formula & space group & case & theory & remark & surface energy [J m-2] & experiment \\
\hline
ordered Cd0.6Hg0.2Zn0.2Te (11-20) surface & R3m & 9.2 Å thick film & PET-OMAD-S (machine-learned potential) & - & 0.23 & - \\
LiAgCl2 & P4/mmm & (110) surface, 8.0 Å film & MS2 & doubtful: it includes the strain energy of another functional's geometry & 0.12 & - \\
ordered Al0.2Sc0.8N (100) surface & I4/m & 6.9 Å thick film & r2SCAN & - & 1.70 & - \\
AgAu (10-10) surface & R-3m & 5.9 Å thick film & revPBE & doubtful: it includes the strain energy of another functional's geometry & 0.70 & - \\
CuCoSi2 (100) surface & Pmn21 & 10.2 Å thick film & PET-OMat-S (machine-learned potential) & - & 1.53 & - \\
body-centered cubic Ta (110) surface & - & 11.6 Å thick film & PBEsol & - & 2.61 & Ta (Im-3m): mean surface energy = 2.5 J/m² (solid-vapor, at the melting point) \\
TiPtSi2 & Pmn21 & (100) surface, 5.4 Å film & PBEsol & doubtful: it includes the strain energy of another functional's geometry & 2.00 & - \\
ordered InP0.5As0.5 (110) surface & I-42d & 6.4 Å thick film & PBE & - & 0.55 & - \\
δ-Ni2Al3 (10-10) surface & - & 10.5 Å thick film & PET-OMat-S (machine-learned potential) & - & 2.18 & - \\
ordered In0.5Ga0.25Al0.25N (11-20) surface & P3m1 & 8.4 Å thick film & PBE & - & 1.25 & - \\
HgZn2Mg3O6 (100) surface & C2 & 14.7 Å thick film & PBEsol & - & 1.13 & - \\
Pb2PF & R-3m & (11-20) surface, 8.3 Å film & PBE & - & 0.31 & - \\
ZnBa2O3 (001) surface & C2/c & 6.2 Å thick film & rigid-ion Morse (force field) & - & 0.92 & - \\
AlScO3 (100) surface & C2/m & 18.5 Å thick film & SevenNet-l3i5 (machine-learned potential) & - & 0.56 & - \\
ilmenite-type NbLiO3 (0001) surface & - & 13.9 Å thick film & LDA & - & 0.38 & - \\
ordered Mg0.5Zn0.5O (11-20) surface & P3m1 & 4.9 Å thick film & PET-MAD-S 1.6 (machine-learned potential) & - & 1.39 & - \\